First-principles data

According to DFT-r2SCAN, BaSrNb2O6 (P4/mmm) has a nearest neighbours (Nb–O) of 2.00 Å, a nearest neighbours (Sr–O) of 2.84 Å and a nearest neighbours (Ba–O) of 2.88 Å.
At the r2SCAN+rVV10 level, (H3O)Cl (R3m) shows a nearest neighbours (O–H) of 1.01 Å and a nearest neighbours (H–Cl) of 1.93 Å.
At the r2SCAN+rVV10 level, ordered InSb0.5P0.5 (Cm) shows a nearest neighbours (In–P) of 2.55 Å and a nearest neighbours (In–Sb) of 2.78 Å.
At the r2SCAN+rVV10 level, SrCaPo2 (R-3m) shows a nearest neighbours (Ca–Po) of 3.27 Å and a nearest neighbours (Sr–Po) of 3.39 Å.
At the DFT-r2SCAN level, LiTl3Zr3S8 (R-3m) shows a nearest neighbours (Zr–S) of 2.55 Å, a nearest neighbours (Li–S) of 2.65 Å and a nearest neighbours (Tl–S) of 3.14 Å.
At the DFT-r2SCAN level, ScAuAl (Pnma) shows a nearest neighbours (Au–Al) of 2.55 Å and a nearest neighbours (Sc–Au) of 2.90 Å.
At the DFT-r2SCAN level, BaCuSi2 (Pmmn) shows a nearest neighbours (Cu–Si) of 2.41 Å and a nearest neighbours (Ba–Si) of 3.27 Å.
According to r2SCAN+rVV10, CsAgPtBr6 (P312) has a nearest neighbours (Pt–Br) of 2.48 Å, a nearest neighbours (Ag–Br) of 2.83 Å and a nearest neighbours (Cs–Br) of 3.55 Å.
According to r2SCAN+U+rVV10, CsCaMnCl6 (C2) has a nearest neighbours (Mn–Cl) of 2.31 Å, a nearest neighbours (Ca–Cl) of 2.65 Å and a nearest neighbours (Cs–Cl) of 3.42 Å.
At the r2SCAN+U level, Ca8Mg5Fe2Si16O48 (C2) shows a nearest neighbours (Si–O) of 1.56 Å, a nearest neighbours (Fe–O) of 1.95 Å, a nearest neighbours (Mg–O) of 2.00 Å and a nearest neighbours (Ca–O) of 2.26 Å.
At the r2SCAN+rVV10 level, BaTb2Te4 (Pnma) shows a nearest neighbours (Tb–Te) of 3.05 Å and a nearest neighbours (Ba–Te) of 3.53 Å.
At the DFT-r2SCAN level, Ce2ONSe (P3m1) shows a nearest neighbours (Ce–N) of 2.28 Å, a nearest neighbours (Ce–O) of 2.35 Å and a nearest neighbours (Ce–Se) of 3.08 Å.
According to DFT-r2SCAN, HfCo6Ga5 (Cmmm) has a nearest neighbours (Co–Ga) of 2.47 Å and a nearest neighbours (Hf–Co) of 2.57 Å.
At the r2SCAN+rVV10 level, Na2CeAs2 (P-3m1) shows a nearest neighbours (Na–As) of 2.88 Å and a nearest neighbours (Ce–As) of 2.97 Å.
According to DFT-r2SCAN, RbCu3O2 (P-3m1) has a nearest neighbours (Cu–O) of 1.83 Å and a nearest neighbours (Rb–O) of 3.29 Å.
According to DFT-r2SCAN, TaSiP (P4/nmm) has a nearest neighbours (Si–Si) of 2.42 Å and a nearest neighbours (Ta–P) of 2.62 Å.
According to DFT-r2SCAN, KNaOsO4 (I-4) has a nearest neighbours (Os–O) of 1.77 Å, a nearest neighbours (Na–O) of 2.29 Å and a nearest neighbours (K–O) of 2.80 Å.
According to r2SCAN+rVV10, Y5Sb4 (P63/mcm) has a nearest neighbours (Y–Sb) of 3.00 Å and a nearest neighbours (Y–Y) of 3.23 Å.
According to DFT-r2SCAN, SrLa2Pd9 (R-3m) has a nearest neighbours (Pd–Pd) of 2.70 Å, a nearest neighbours (La–Pd) of 3.07 Å and a nearest neighbours (Sr–Pd) of 3.14 Å.
At the DFT-r2SCAN level, Nb4AlC2S (P-6m2) shows a nearest neighbours (Nb–C) of 2.18 Å, a nearest neighbours (Nb–S) of 2.59 Å and a nearest neighbours (Nb–Al) of 2.89 Å.
According to DFT-r2SCAN, NaAg7Cl12 (Im-3) has a nearest neighbours (Ag–Cl) of 2.52 Å and a nearest neighbours (Na–Cl) of 3.50 Å.
At the r2SCAN+rVV10 level, Ba2Cd2O2TeSe (P3m1) shows a nearest neighbours (Cd–O) of 2.12 Å, a nearest neighbours (Ba–O) of 2.59 Å, a nearest neighbours (Cd–Se) of 2.69 Å and a nearest neighbours (Cd–Te) of 2.80 Å.
According to r2SCAN+rVV10, Na4DySc3Te8 (R-3m) has a nearest neighbours (Sc–Te) of 2.95 Å, a nearest neighbours (Dy–Te) of 3.04 Å and a nearest neighbours (Na–Te) of 3.13 Å.
At the DFT-r2SCAN level, MnCo4Ga3 (R-3m) shows a nearest neighbours (Co–Ga) of 2.42 Å and a nearest neighbours (Mn–Co) of 2.49 Å.